Simulation summary

ordered NaBr0.75Cl0.25 (Pm-3m), +2% (001) biaxial strain, out-of-plane dimension fixed / DFT-r2SCAN / mean distance to the nearest neighbour: 2.927 Å / shortest distance from Cl to its first shell of neighbours: 2.927 Å / longest distance from Cl to its first shell of neighbours: 2.986 Å
NiClI, two-dimensional (2D) nanosheet, +1.2% equibiaxial in-plane strain / DFT-PBEsol / mean distance to the nearest neighbour: 2.510 Å / height between the outermost atoms: 2.729 Å / shortest distance from Cl to its first shell of neighbours: 2.447 Å / longest distance from Cl to its first shell of neighbours: 2.447 Å
Al2Ge2O5 (P-3m1), on the lattice of Sc2Ge2O5 / rev-vdW-DF2 / mean distance to the nearest neighbour: 2.166 Å / mean distance from the Al site to its 3 nearest neighbours: 1.959 Å
YInN2 (P4/mmm), +2% uniaxial strain along [110], other dimensions held / DFT-PBE / mean distance to the nearest neighbour: 2.407 Å / shortest distance from Y to its first shell of neighbours: 2.407 Å / longest distance from Y to its first shell of neighbours: 2.456 Å
SrPd2AsBi (I4mm), at the lattice parameters of SrPd2AsSb / DFT-r2SCAN / mean distance to the nearest neighbour: 2.709 Å / mean distance from the Bi site to its 5 nearest neighbours: 2.735 Å
NbTaCSi (Pmm2), at the lattice parameters of NbWCSi / DFT-PBEsol / mean distance to the nearest neighbour: 2.308 Å / mean distance from the Ta site to its 4 nearest neighbours: 2.185 Å
WNbS3Se, sheet, +1.5% uniaxial strain in its plane, at right angles to a shortest lattice vector, other dimensions held / DFT-PBE / mean distance to the nearest neighbour: 2.460 Å / height between the outermost atoms: 3.261 Å / shortest distance from Nb to its first shell of neighbours: 2.453 Å / longest distance from Nb to its first shell of neighbours: 2.597 Å
PdPtSbBi (P3m1), under +1.8% shear between [11-20] and [0001] / DFT-PBE / mean distance to the nearest neighbour: 2.786 Å / shortest distance from Bi to its first shell of neighbours: 2.850 Å / longest distance from Bi to its first shell of neighbours: 2.877 Å